* AlN/AlGaN (Al fraction 0.8125) heterojunction, pseudomorphic on Al0.625Ga0.375N(0001): HSE06 + SOC (remark: this method failed a lab check: barrier for holes) valence band offset Ev(AlN) − Ev(Al0.8125Ga0.1875N) -0.072 eV
* amorphous Mg0.7Sc0.3O1.15 on 4H-SiC: dielectric-dependent PBE0 (remark: a learned potential made the glass) calculated Eg (insulator) 5.807 eV